Calculated properties

| compound | space group | system | theory | remark | result | measured |
|---|---|---|---|---|---|---|
| InZn2LiTe4 | P222_1 | - | r2SCAN+rVV10 | - | bulk elastic modulus 40 GPa | - |
| Ge4Se7F2 | C222_1 | - | r2SCAN+rVV10 | - | net magnetization 0.00 Bohr magnetons per atom | - |
| double perovskite ScBa2SbO6 | - | - | r²SCAN | - | D_calc 6.42 g/cm³; energy of cohesion 5.72 eV atom⁻¹ | ScBa2SbO6 (tetragonal): density = 6.54 g/cm³ |
| Y19Ir4In17 | P4/m | - | r²SCAN | the magnetic order is undecided | net magnetization 0.03 Bohr magnetons per atom | - |
| AuLa15O24 (101) surface | I4/m | - | r²SCAN | - | specific surface energy 1.00 J/m^2 | - |
| Mg2Sc3Sr | P-6m2 | - | r2SCAN+rVV10 | - | net magnetization 0.00 Bohr magnetons per atom | - |
| Ba5Ge3 | P4/ncc | - | r²SCAN | - | bulk elastic modulus 25 GPa | - |
| Ti2MoB4C | R3m | - | r²SCAN | - | E_f -0.86 eV atom⁻¹ | - |
| Ga4Mg5Li2Te12 | Pc | - | HSE | - | computed smallest direct band-gap energy Eg,dir 2.47 eV; computed energy gap including spin-orbit interaction 2.13 eV | - |
| 3C-SiC | F-43m | interstitial H | the study of a defect (r2SCAN+rVV10, against HSE06's band edges) | - | ΔHf of the defect at EF = E_VBM + Eg/2 in its most favorable growth limit 2.37 eV | - |
| SnZr3N2 | P6_3/mmc | - | r²SCAN | - | E_f -1.46 eV atom⁻¹ | - |
| MgCaBa3Si2N6 | Cc | gap: HSE06, wavelength: 589, thickness: 500 | an independent-particle absorption spectrum (r2SCAN, shifted to HSE06's gap) | - | computed energy of the absorption threshold above the fundamental gap 0.47 eV; refractive index at 589 nm 2.35; optical anisotropy Δn (589 nm) 0.033 | - |
| CaSb2Br2 | R-3m | - | HSE | - | computed smallest direct band-gap energy Eg,dir 2.08 eV; computed energy gap including spin-orbit interaction 1.72 eV | - |
| nickel trialuminide (010) surface | Cmcm | treated as non-magnetic | r²SCAN | - | specific surface energy 1.44 J/m^2 | - |
| V4Fe2Pt3 | I4/mmm | - | r²SCAN | - | bulk elastic modulus 233 GPa | - |
| V12O19 | P-1 | - | r²SCAN | the magnetic order is undecided | largest atomic magnetic moment 1.45 μB; μ0M 0.00 T; magnitude of the spin polarization at the Fermi level 7 %; E(lowest non-FM order) − E(FM) -8 meV per magnetic atom | - |
| pentaniobium trisilicide (001) surface | I4/mcm | - | BEEF-vdW, on RPBE's structures | - | H adsorption energy (BEEF-vdW) -0.76 eV | - |
| AlCo3Si4 | R-3m | - | r²SCAN | - | net magnetization 0.00 Bohr magnetons per atom | - |
| Tm3DyO6 | Ia-3 | - | DD-RSH-CAM | 4f levels left out | computed band gap 7.08 eV | - |
| TlSO4F | C2/c | - | r2SCAN+rVV10 | - | average volume per atom 13.9 Å^3/atom | - |
| Al2GaAg2LiO6 | R-3m | - | r²SCAN | - | E_f -2.17 eV atom⁻¹ | - |
| GaPtNi2 | P4/mmm | - | r²SCAN | - | net magnetization 0.24 Bohr magnetons per atom | - |
| Ga2CuPN4 | Pmn2_1 | - | r²SCAN | - | bulk elastic modulus 205 GPa | - |
| Zn4Sb2Te3 | P-4m2 | hydrogen interstitial | the study of a defect (r2SCAN+rVV10, against HSE06's band edges) | - | ΔHf of the defect at EF = E_VBM + Eg/2 in its most favorable growth limit 0.98 eV | - |